Cu2 Ge1 Mg1 Se4 (space group I-42m), (100) surface plane, 11.4 Å thick
functional: BEEF-vdW
theoretical VBM–CBM gap: 0.85 eV

MgLaCu2 intermetallic, (10-10)-cut slab, ca. 8 Å thick, outermost copper exchanged for gold
functional: r2SCAN meta-GGA
theoretical VBM–CBM gap: 0.00 eV

Al1 Ga4 N3 P2 (space group C2), (100) surface plane, 7.7 Å thick
functional: HSE06 hybrid DFT
remark: doubtful: the cells may differ in a second way, such as a distortion that only some of them made, so their differences needn't come from the stated change
theoretical VBM–CBM gap: 1.47 eV

Mg2Sc2Zr intermetallic, (001)-cut slab, slab thickness of about 11 Å, indexed in the ordered cell, Mg atoms nearest the surface replaced with Ag
functional: HSE06 hybrid DFT
theoretical VBM–CBM gap: 0.00 eV

GdPtSi (gadolinium platinum silicide) (space group I41md), (110) surface plane, 7.2 Å thick
functional: HISS
theoretical VBM–CBM gap: 0.00 eV

YRuCo2Ga4 intermetallic (space group R-3m)
functional: r2SCAN meta-GGA
theoretical VBM–CBM gap: 0.00 eV

Sn2MgO3 (tin magnesium oxide) (space group Pmn21)
functional: DD-RSH-CAM
theoretical VBM–CBM gap: 2.36 eV

S1 Sb2 Te2 (space group P2/m), nanosheet, 1 layer thick
functional: rev-vdW-DF2
theoretical VBM–CBM gap: 0.48 eV

C4 Hf1 Si1 Ti2 (space group P3m1), (11-20) surface plane, 5.0 Å thick
functional: HISS
theoretical VBM–CBM gap: 1.46 eV

Fe2Co intermetallic (space group P-3m1), (10-10) surface plane, 3.4 Å thick
functional: r2SCAN meta-GGA
remark: doubtful
theoretical VBM–CBM gap: 0.00 eV

TaIr intermetallic, (101)-cut slab, approximately 11 Å thick, {210} in cubic notation, with palladium replacing the outermost iridium
functional: LDA+SOC
theoretical VBM–CBM gap: 0.00 eV

ZrFe2Zn20 intermetallic (space group Fd-3m)
functional: HSE06 hybrid DFT
theoretical VBM–CBM gap: 0.00 eV